First-principles data

Calculations on HfAu3 (space group Pmmn, No. 59) (with the a axis shorter than b) with r2SCAN+SOC + Boltzmann transport (remark: the same calculation in r2SCAN missed its lab check) yield a phonon-limited resistivity at 673 K (along a) of 56.5 μΩ cm, a phonon-limited resistivity at 673 K (along b) of 39.1 μΩ cm, a phonon-limited resistivity at 673 K (along c) of 86.5 μΩ cm and a phonon-limited resistivity at 673 K (averaged over directions) of 54.7 μΩ cm. Calculations on MoPt2-type WPt2 with r2SCAN + Boltzmann transport (remark: this method missed its lab check) yield a phonon-limited resistivity at 673 K (along a) of 20.7 μΩ cm, a phonon-limited resistivity at 673 K (along b) of 43.6 μΩ cm, a phonon-limited resistivity at 673 K (along c) of 82.6 μΩ cm and a phonon-limited resistivity at 673 K (averaged over directions) of 36.0 μΩ cm.